DFT results

r2SCAN predicts that Ca7CrN6 (Pbcn) has a n(Cr 3d) per atom summed over filled states of 4.3, a DOS-weighted average of E − E_VBM over occupied Cr 3d states of -3.57 eV, a n(N 2p) per atom summed over filled states of 4.7 and a DOS-weighted average of E − E_VBM over occupied N 2p states of -3.02 eV. r2SCAN+rVV10 gives SrCa5Po6 (C2/m) a n(Po 6p) per atom summed over filled states of 5.4 and a DOS-weighted average of E − E_VBM over occupied Po 6p states of -1.68 eV. r2SCAN gives TiVGeC (P-6m2) a n(Ge 4p) per atom summed over filled states of 2.9, a mean energy of the filled germanium 4p states measured from the Fermi level of -3.52 eV, a n(C 2p) per atom summed over filled states of 3.3 and a mean energy of the filled carbon 2p states measured from the Fermi level of -4.14 eV. r2SCAN predicts that ZrTa3 (Cmmm) has a n(Zr 4d) per atom summed over filled states of 3.2, a mean energy of the filled zirconium 4d states measured from the Fermi level of -1.40 eV, a n(Ta 5d) per atom summed over filled states of 4.0 and a mean energy of the filled tantalum 5d states measured from the Fermi level of -1.67 eV. r2SCAN+rVV10 gives Ba3In8Bi3 (Immm) a n(Bi 6s) per atom summed over filled states of 1.8, a mean energy of the filled bismuth 6s states measured from the Fermi level of -10.75 eV, a n(Bi 6p) per atom summed over filled states of 3.4 and a mean energy of the filled bismuth 6p states measured from the Fermi level of -2.62 eV. r2SCAN predicts that FeCo6 (C2/m) has a n(Fe 3d) per atom summed over filled states of 6.7, a mean energy of the filled iron 3d states measured from the Fermi level of -3.31 eV, a n(Co 3d) per atom summed over filled states of 7.7 and a mean energy of the filled cobalt 3d states measured from the Fermi level of -3.23 eV. r2SCAN+U gives BaLa3Mn4O10 (Cc) a n(Mn 3d) per atom summed over filled states of 5.1, a DOS-weighted average of E − E_VBM over occupied Mn 3d states of -3.65 eV, a n(O 2p) per atom summed over filled states of 5.0 and a DOS-weighted average of E − E_VBM over occupied O 2p states of -3.95 eV. r2SCAN gives Y4MgAg3 (Pmmm) a n(Y 4d) per atom summed over filled states of 2.2, a mean energy of the filled yttrium 4d states measured from the Fermi level of -1.62 eV, a n(Ag 4d) per atom summed over filled states of 9.7 and a mean energy of the filled silver 4d states measured from the Fermi level of -5.14 eV. r2SCAN gives Sr3ZnGa3 (C2/m) a n(Zn 3d) per atom summed over filled states of 10, a mean energy of the filled zinc 3d states measured from the Fermi level of -7.21 eV, a n(Ga 4s) per atom summed over filled states of 1.5, a mean energy of the filled gallium 4s states measured from the Fermi level of -5.92 eV, a n(Ga 4p) per atom summed over filled states of 3.0 and a mean energy of the filled gallium 4p states measured from the Fermi level of -1.54 eV. r2SCAN predicts that Y2Rh5Zn2Sn (P4/mbm) has a n(Y 4d) per atom summed over filled states of 2.0, a mean energy of the filled yttrium 4d states measured from the Fermi level of -2.61 eV, a n(Rh 4d) per atom summed over filled states of 8.5, a mean energy of the filled rhodium 4d states measured from the Fermi level of -2.10 eV, a n(Zn 3d) per atom summed over filled states of 9.9 and a mean energy of the filled zinc 3d states measured from the Fermi level of -7.20 eV. r2SCAN+rVV10 predicts that In7GaBi2 (C2/c) has a n(In 5s) per atom summed over filled states of 1.3, a mean energy of the filled indium 5s states measured from the Fermi level of -4.66 eV, a n(In 5p) per atom summed over filled states of 1.7, a n(Ga 4s) per atom summed over filled states of 1.2, a mean energy of the filled gallium 4s states measured from the Fermi level of -6.09 eV and a n(Ga 4p) per atom summed over filled states of 2.2. r2SCAN gives WNi2Pt6 (C2/m) a n(W 5d) per atom summed over filled states of 4.8, a mean energy of the filled tungsten 5d states measured from the Fermi level of -3.98 eV, a n(Ni 3d) per atom summed over filled states of 8.8, a mean energy of the filled nickel 3d states measured from the Fermi level of -1.62 eV, a n(Pt 5d) per atom summed over filled states of 8.9 and a mean energy of the filled platinum 5d states measured from the Fermi level of -3.93 eV. r2SCAN+rVV10 predicts that C10H10MnN4O10 (P2_1/c) has a n(N 2p) per atom summed over filled states of 3.3, a DOS-weighted average of E − E_VBM over occupied N 2p states of -6.15 eV, a n(H 1s) per atom summed over filled states of 0.4 and a DOS-weighted average of E − E_VBM over occupied H 1s states of -8.84 eV. r2SCAN+rVV10 gives C12H9Br2IN2Zn (P-1) a n(C 2p) per atom summed over filled states of 2.8, a DOS-weighted average of E − E_VBM over occupied C 2p states of -5.13 eV, a n(I 5p) per atom summed over filled states of 4.9, a DOS-weighted average of E − E_VBM over occupied I 5p states of -1.49 eV, a n(Br 4p) per atom summed over filled states of 5.6 and a DOS-weighted average of E − E_VBM over occupied Br 4p states of -1.16 eV. r2SCAN predicts that KZn4As3 (R-3m) has a n(As 4p) per atom summed over filled states of 4.7 and a DOS-weighted average of E − E_VBM over occupied As 4p states of -2.92 eV. r2SCAN predicts that PrRhIn5 (P4/mmm) has a n(Pr 5d) per atom summed over filled states of 2.6, a mean energy of the filled praseodymium 5d states measured from the Fermi level of -2.39 eV, a n(Rh 4d) per atom summed over filled states of 8.5, a mean energy of the filled rhodium 4d states measured from the Fermi level of -2.52 eV, a n(In 5s) per atom summed over filled states of 1.1 and a mean energy of the filled indium 5s states measured from the Fermi level of -5.79 eV. r2SCAN gives ZrCo4Au (F-43m) a n(Zr 4d) per atom summed over filled states of 3.3, a mean energy of the filled zirconium 4d states measured from the Fermi level of -2.80 eV, a n(Co 3d) per atom summed over filled states of 7.7, a mean energy of the filled cobalt 3d states measured from the Fermi level of -2.78 eV, a n(Au 5d) per atom summed over filled states of 9.6 and a mean energy of the filled gold 5d states measured from the Fermi level of -5.27 eV. r2SCAN predicts that Ag2P2O7 (C2/c) has a n(Ag 4d) per atom summed over filled states of 9.4, a DOS-weighted average of E − E_VBM over occupied Ag 4d states of -3.03 eV, a n(P 3p) per atom summed over filled states of 1.1, a DOS-weighted average of E − E_VBM over occupied P 3p states of -6.06 eV, a n(O 2p) per atom summed over filled states of 5.0 and a DOS-weighted average of E − E_VBM over occupied O 2p states of -3.87 eV. r2SCAN gives Ca(HF)(AsF6)2 (P2_1/c) a n(F 2p) per atom summed over filled states of 5.6 and a DOS-weighted average of E − E_VBM over occupied F 2p states of -1.83 eV. r2SCAN+rVV10 predicts that Sn3TeSe6 (P2_1/m) has a n(Sn 5s) per atom summed over filled states of 1.7, a mean energy of the filled tin 5s states measured from the Fermi level of -6.31 eV, a n(Sn 5p) per atom summed over filled states of 1.9, a n(Te 5s) per atom summed over filled states of 1.9, a mean energy of the filled tellurium 5s states measured from the Fermi level of -12.02 eV and a n(Te 5p) per atom summed over filled states of 3.2. r2SCAN+rVV10 gives Sb2AsP (Pm) a n(As 4p) per atom summed over filled states of 3.5, a mean energy of the filled arsenic 4p states measured from the Fermi level of -3.89 eV, a n(P 3p) per atom summed over filled states of 3.6 and a mean energy of the filled phosphorus 3p states measured from the Fermi level of -3.88 eV. r2SCAN gives ScIn2S4 (Imma) a n(Sc 3d) per atom summed over filled states of 1.6, a n(In 5s) per atom summed over filled states of 1.1, a mean energy of the filled indium 5s states measured from the Fermi level of -6.93 eV, a n(In 5p) per atom summed over filled states of 1.4, a n(S 3p) per atom summed over filled states of 4.7 and a mean energy of the filled sulfur 3p states measured from the Fermi level of -4.37 eV. r2SCAN predicts that Ho3Os4Ge13 (Pm-3n) has a n(Ge 4p) per atom summed over filled states of 2.6 and a mean energy of the filled germanium 4p states measured from the Fermi level of -3.54 eV. r2SCAN gives RbBa2OsO6 (P2_1/c) a n(O 2p) per atom summed over filled states of 5.0 and a mean energy of the filled oxygen 2p states measured from the Fermi level of -3.39 eV. r2SCAN gives V4MoSn (P4/mmm) a n(V 3d) per atom summed over filled states of 3.9, a mean energy of the filled vanadium 3d states measured from the Fermi level of -1.82 eV, a n(Mo 4d) per atom summed over filled states of 5.3, a mean energy of the filled molybdenum 4d states measured from the Fermi level of -2.32 eV, a n(Sn 5s) per atom summed over filled states of 1.4 and a mean energy of the filled tin 5s states measured from the Fermi level of -8.63 eV. r2SCAN predicts that K2Ta3WO12 (R-3m) has a n(K 3p) per atom summed over filled states of 6.0, a mean energy of the filled potassium 3p states measured from the Fermi level of -12.13 eV, a n(Ta 5d) per atom summed over filled states of 2.3, a mean energy of the filled tantalum 5d states measured from the Fermi level of -3.43 eV, a n(W 5d) per atom summed over filled states of 3.0 and a mean energy of the filled tungsten 5d states measured from the Fermi level of -4.16 eV. r2SCAN+rVV10 gives SmH2I (R-3m) a n(Sm 5d) per atom summed over filled states of 2.0, a DOS-weighted average of E − E_VBM over occupied Sm 5d states of -3.16 eV, a n(H 1s) per atom summed over filled states of 1.2, a DOS-weighted average of E − E_VBM over occupied H 1s states of -3.45 eV, a n(I 5p) per atom summed over filled states of 5.2 and a DOS-weighted average of E − E_VBM over occupied I 5p states of -2.59 eV. r2SCAN gives CaAu4In (Cmcm) a n(Au 5d) per atom summed over filled states of 9.7, a mean energy of the filled gold 5d states measured from the Fermi level of -4.60 eV, a n(In 5s) per atom summed over filled states of 1.5, a mean energy of the filled indium 5s states measured from the Fermi level of -5.43 eV, a n(In 5p) per atom summed over filled states of 2.2 and a mean energy of the filled indium 5p states measured from the Fermi level of -3.35 eV. r2SCAN+U gives Na4CoTeO6 (P2/c) a n(O 2p) per atom summed over filled states of 5.2 and a DOS-weighted average of E − E_VBM over occupied O 2p states of -2.51 eV. r2SCAN predicts that ZrRuIn5 (P4/mmm) has a n(In 5p) per atom summed over filled states of 2.0 and a mean energy of the filled indium 5p states measured from the Fermi level of -3.66 eV. r2SCAN gives Sc8GaS4 (I4/m) a n(Sc 3d) per atom summed over filled states of 1.9, a mean energy of the filled scandium 3d states measured from the Fermi level of -1.95 eV, a n(Ga 4s) per atom summed over filled states of 1.3, a mean energy of the filled gallium 4s states measured from the Fermi level of -6.23 eV, a n(Ga 4p) per atom summed over filled states of 2.7 and a mean energy of the filled gallium 4p states measured from the Fermi level of -1.89 eV. r2SCAN gives MgCoSb (P4/nmm) a n(Co 3d) per atom summed over filled states of 8.1, a mean energy of the filled cobalt 3d states measured from the Fermi level of -1.62 eV, a n(Sb 5s) per atom summed over filled states of 1.7, a mean energy of the filled antimony 5s states measured from the Fermi level of -10.09 eV, a n(Sb 5p) per atom summed over filled states of 4.2 and a mean energy of the filled antimony 5p states measured from the Fermi level of -3.66 eV.